Calculations on V5CrFe4 in P4/mmm with PBEsol (remark: doubtful) yield a lowest optical phonon frequency at Γ (imaginary shown as negative) of 71.71 cm-1.

With PBEsol, we obtain for nickeline (NiAs) in #194 (biaxially strained by +3% in the (10-10) plane, cell otherwise fixed) a lowest optical phonon frequency at Γ (imaginary shown as negative) of 93.60 cm-1.

Calculations on Ba2GaSbO6 in Fm-3m with PET-MAD-S 1.6 (machine-learned potential) yield a lowest optical phonon frequency at Γ (imaginary shown as negative) of 132.4 cm-1.

With MACE-MPA-0 (machine-learned potential), we obtain for orthorhombic MnPd3Ag4 in #71 a lowest optical phonon frequency at Γ (imaginary shown as negative) of 70.68 cm-1.

With SevenNet-0 (machine-learned potential), we obtain for orthorhombic TaMoIr2Co4 in #38 a lowest optical phonon frequency at Γ (imaginary shown as negative) of 48.97 cm-1.

Calculations on Zr2Ti2B3 in C2/m with PET-OMat-S (machine-learned potential) yield a lowest optical phonon frequency at Γ (imaginary shown as negative) of 146.5 cm-1.

With PBEsol, we obtain for monoclinic MgHg2S3 in #9 a lowest optical phonon frequency at Γ (imaginary shown as negative) of 23.17 cm-1.

Calculations on orthorhombic IrRh2Co2Pt3 in #69 with MACE-MPA-0 (machine-learned potential) yield a lowest optical phonon frequency at Γ (imaginary shown as negative) of 58.22 cm-1.

Calculations on tetragonal GeSb2Se4 in #119 with MACE-MPA-0 (machine-learned potential) yield a lowest optical phonon frequency at Γ (imaginary shown as negative) of -105.1 cm-1.

Calculations on trigonal Sc2S2Te in #164 with PET-OMat-S (machine-learned potential) yield a lowest optical phonon frequency at Γ (imaginary shown as negative) of 70.15 cm-1.

With MACE-MPA-0 (machine-learned potential), we obtain for orthorhombic Li3ClI2 in #44 a lowest optical phonon frequency at Γ (imaginary shown as negative) of 48.19 cm-1.

Calculations on orthorhombic FePd5 in #65 with PET-OMat-S (machine-learned potential) yield a lowest optical phonon frequency at Γ (imaginary shown as negative) of 117.4 cm-1.

With MACE-MPA-0 (machine-learned potential), we obtain for tetragonal FeCo2Al4 in #139 a lowest optical phonon frequency at Γ (imaginary shown as negative) of 88.41 cm-1.

Calculations on tetragonal NiAu5Ag2 in #139 with r²SCAN+rVV10 yield a lowest optical phonon frequency at Γ (imaginary shown as negative) of 58.88 cm-1.

Calculations on cubic TiAg2Al in #225 with HSEsol yield a lowest optical phonon frequency at Γ (imaginary shown as negative) of 117.4 cm-1.

Calculations on monoclinic ZrGeO4 in #8 with MACE-MPA-0 (machine-learned potential) yield a lowest optical phonon frequency at Γ (imaginary shown as negative) of -64.27 cm-1.